DFT results

Formula, Symmetry, Case, Theory, Remark, Result
cobalt disilicide, "Fm3̄m, No. 225", Cuᵢ, r2SCAN, not checked against measurements, "relative formation energy of Cu (most stable site = 0) under extreme Co-rich conditions, at which a native defect forms at no energy cost 0.45 eV; relative formation energy of Cu (most stable site = 0) under extreme Si-rich conditions, at which a native defect forms at no energy cost 1.39 eV; defect formation energy relative to the lowest-energy Cu site, with chemical potentials halfway between their extremes 0.92 eV"
ZrSi2, Cmcm, off-center Cu on Zr's site, RPBE, not checked against measurements, "relative formation energy of Cu (most stable site = 0) under extreme Zr-rich conditions, at which a native defect forms at no energy cost 3.81 eV; relative formation energy of Cu (most stable site = 0) under extreme Si-rich conditions, at which a native defect forms at no energy cost 0.00 eV; defect formation energy relative to the lowest-energy Cu site, with chemical potentials halfway between their extremes 1.59 eV"
Ni₂Al₃, "P3̄m1, No. 164", "Cu_Al, the 2d Al site", PBEsol, not checked against measurements, "relative formation energy of Cu (most stable site = 0) under extreme Ni-rich conditions, at which a native defect forms at no energy cost 0.76 eV; relative formation energy of Cu (most stable site = 0) under extreme Al-rich conditions, at which a native defect forms at no energy cost 2.15 eV; defect formation energy relative to the lowest-energy Cu site, with chemical potentials halfway between their extremes 1.39 eV"
rhodium aluminide, "Pm3̄m, No. 221", Cu_Rh, RPBE, not checked against measurements, "relative formation energy of Cu (most stable site = 0) under extreme Rh-rich conditions, at which a native defect forms at no energy cost 2.27 eV; relative formation energy of Cu (most stable site = 0) under extreme Al-rich conditions, at which a native defect forms at no energy cost 0.00 eV; defect formation energy relative to the lowest-energy Cu site, with chemical potentials halfway between their extremes 0.76 eV"